DFT results

- amorphous germanium-arsenic-tellurium (25 at.% Ge, 24 at.% As and 51 at.% Te): r2SCAN with HSE06's shift (remark: a learned potential made the glass; this method failed a lab check: Tauc gap, between like materials) calculated Tauc gap 0.649 eV
- amorphous Zr91Si9 oxide: r2SCAN (remark: a learned potential made the glass) static dielectric constant 20.6
- a-Hf27.4Al11.2O41.2N20.3: r2SCAN with HSE06's shift (remark: a learned potential made the glass) calculated Tauc gap 3.79 eV, refractive index at 633 nm 2.238
- a-Si38Sr2.9O19.5N39.6: r2SCAN with HSE06's shift (remark: a learned potential made the glass) calculated Tauc gap 4.65 eV, refractive index at 633 nm 1.904
- a-Si25.9Ca11.1O63: r2SCAN with HSE06's shift (remark: a learned potential made the glass) calculated Tauc gap 6.23 eV, refractive index at 633 nm 1.566
- amorphous Si80N20 at 2.248 g/cm³: r2SCAN (remark: a learned potential made the glass) static dielectric constant 13.4
- amorphous antimony-selenium (14 at.% Sb and 86 at.% Se): r2SCAN (remark: a learned potential made the glass) static dielectric constant 12.5
- amorphous Zr89Sr11 oxide: r2SCAN with HSE06's shift (remark: a learned potential made the glass) calculated Tauc gap 5.16 eV, refractive index at 633 nm 2.145
- a-Si27.2La10.4B2.4O33N27: r2SCAN+rVV10 (remark: a learned potential made the glass) density 3.849 g/cm³, Young's modulus 101 GPa, mean coordination of the cations 4.66, mean bond length 2.014 Å, formation energy -2.27 eV/atom
- amorphous germanium-silicon-arsenic-selenium (6 at.% Ge, 6 at.% Si, 31 at.% As and 57 at.% Se): r2SCAN with HSE06's shift (remark: a learned potential made the glass) refractive index at 1550 nm 2.668
- amorphous cobalt-phosphorus alloy (79 at.% Co and 21 at.% P): r2SCAN (remark: a learned potential made the glass) density 8.099 g/cm³, mean coordination 11.9, mean bond length 2.474 Å, formation energy -0.112 eV/atom
- amorphous Al82Ti18 oxide: r2SCAN+rVV10 (remark: a learned potential made the glass) density 3.379 g/cm³, Young's modulus 155 GPa, mean coordination of the cations 4.79, mean bond length 1.837 Å, formation energy -3.24 eV/atom
- amorphous Si29Ge23S24Se24: r2SCAN+rVV10 (remark: a learned potential made the glass) density 3.295 g/cm³, Young's modulus 33.8 GPa, mean coordination 3.02, mean bond length 2.325 Å, formation energy -0.256 eV/atom
- amorphous germanium-arsenic-selenium (17 at.% Ge, 50 at.% As and 33 at.% Se): r2SCAN+rVV10 (remark: a learned potential made the glass) density 4.592 g/cm³, Young's modulus 23.4 GPa, mean coordination 2.84, mean bond length 2.450 Å, formation energy -0.0140 eV/atom
- amorphous germanium-antimony-tellurium (23 at.% Ge, 38 at.% Sb and 39 at.% Te): r2SCAN with HSE06's shift (remark: a learned potential made the glass; this method failed a lab check: Tauc gap, between like materials) calculated Tauc gap 0.290 eV
- a-Hf11.7Al11.4Ta10.4O66.5: r2SCAN with HSE06's shift (remark: a learned potential made the glass) calculated Tauc gap 4.89 eV, refractive index at 633 nm 2.001